Q: What does harmonic transition-state theory on rev-vdW-DF2 give for Mo(OH)* + H* → Mo* + H2O* on an Si-terminated Mo5Si3(110) slab (remark: this method missed its lab check on barriers; probably too high; only an estimate, as no saddle converged)?
A: The log10 k_fwd (s⁻¹ per site, unit coverages) at 200 °C is -6.9, the log10 k_fwd (s⁻¹ per site, unit coverages) at 300 °C is -3.3, the log10 k_fwd (s⁻¹ per site, unit coverages) at 400 °C is -0.7 and the base-10 logarithm of the per-site reverse rate constant in s⁻¹ at 300 °C and unit coverages is 13.1.